Simulation summary

Crystal & Symmetry & System & Method & Remark & Result \\
\hline
IrCuAl$_{2}$ & Cmme, No. 67 & Zn at the Al position (14-fold site), 1 of 24 replaced & DFT-PBEsol & - & D(E) averaged from about 0.4 eV below to about 0.4 eV above E$_{F}$ 0.063 states/eV per atom \\
TiNb$_{2}$WAl$_{12}$ & Cmm2, No. 35 & neutral H at an interstitial site, supercell of 48 atoms & DFT-PBEsol & - & D(E) averaged from about 0.4 eV below to about 0.4 eV above E$_{F}$ 0.231 states/eV per atom \\
Heusler ZrAu2In & Fm-3m & neutral In vacancy, 32-atom cell & DFT (r2SCAN) & - & D(E) averaged from about 0.4 eV below to about 0.4 eV above E$_{F}$ 0.337 states/eV per atom \\
VTa$_{3}$NbC$_{5}$ & R3m, No. 160 & - & N12 & - & D(E) averaged from about 0.4 eV below to about 0.4 eV above E$_{F}$ 0.398 states/eV per atom \\
Nb$_{12}$Al$_{3}$Sn & Pmmm, No. 47 & neutral antisite Nb on the Al sublattice (site 2 of 2), supercell of 32 atoms & hybrid DFT (HSE06) & - & D(E) averaged from about 0.4 eV below to about 0.4 eV above E$_{F}$ 0.816 states/eV per atom \\
HfTaFe$_{4}$ & F$\bar{4}$3m, No. 216 & Al at the Fe position, 1 of 16 replaced & DFT-PBEsol & - & D(E) averaged from about 0.4 eV below to about 0.4 eV above E$_{F}$ 1.029 states/eV per atom; degree of spin polarisation around E$_{F}$ -14.55 %; maximum local spin moment 1.595 μB \\
CaY2In9 & P4/mmm & Sn substituting for In (site 1 of 4), 1 in 18 & DFT (r2SCAN) & - & D(E) averaged from about 0.4 eV below to about 0.4 eV above E$_{F}$ 0.442 states/eV per atom \\
GaBAsSb & Pmm2, No. 25 & - & hybrid DFT (HSE06) & - & D(E) averaged from about 0.4 eV below to about 0.4 eV above E$_{F}$ 0.022 states/eV per atom \\
VCo$_{3}$ & Pm$\bar{3}$m, No. 221 & Ir at the Co position, 1 of 24 replaced & WC & - & D(E) averaged from about 0.4 eV below to about 0.4 eV above E$_{F}$ 0.990 states/eV per atom \\
ZrWC2 & P3 & V substituting for Zr (6-fold site), 1 in 9 & hybrid DFT (HSE06) & - & D(E) averaged from about 0.4 eV below to about 0.4 eV above E$_{F}$ 0.281 states/eV per atom \\
SrCa$_{5}$Mg$_{4}$ & P4/mmm, No. 123 & Hf at the Ca position (site 2 of 3), 1 of 20 replaced & HISS & - & D(E) averaged from about 0.4 eV below to about 0.4 eV above E$_{F}$ 0.728 states/eV per atom \\
YRh5SnP2 & P4/mmm & - & rev-vdW-DF2 & - & D(E) averaged from about 0.4 eV below to about 0.4 eV above E$_{F}$ 0.393 states/eV per atom \\
Mg$_{5}$ZrTa$_{3}$ & Imm2, No. 44 & - & DFT-PBEsol & - & D(E) averaged from about 0.4 eV below to about 0.4 eV above E$_{F}$ 0.602 states/eV per atom; G$_{VRH}$ 48.36 GPa; VRH-averaged elastic modulus E 119.4 GPa; highest zone-center phonon frequency of the computed cell 273.9 cm-1; excess enthalpy over a mechanical mixture of I4/mmm Mg$_{5}$Zr$_{4}$ and I4/mmm Mg$_{5}$Ta$_{4}$ 3.792 meV/atom; Poisson's ratio (Voigt–Reuss–Hill average) 0.234 \\
MgFeC2O6 & R-3 & - & optB88-vdW & - & D(E) averaged from about 0.4 eV below to about 0.4 eV above E$_{F}$ 0.320 states/eV per atom; degree of spin polarisation around E$_{F}$ -100 %; maximum local spin moment 3.586 μB \\
BaPdGe2 & R-3m & neutral Pd vacancy, 52-atom cell & AM05 & - & D(E) averaged from about 0.4 eV below to about 0.4 eV above E$_{F}$ 0.338 states/eV per atom \\
NbVI$_{6}$ & P$\bar{3}$1m, No. 162 & neutral antisite vanadium on the I sublattice, supercell of 24 atoms & rVV10 & doubtful: the moment doesn't fit the electron count, so bands are partly filled on this k-mesh & D(E) averaged from about 0.4 eV below to about 0.4 eV above E$_{F}$ 0.664 states/eV per atom; degree of spin polarisation around E$_{F}$ 6.27 %; total spin moment m$_{s}$ of the cell 3.554 μB; maximum local spin moment 2.393 μB \\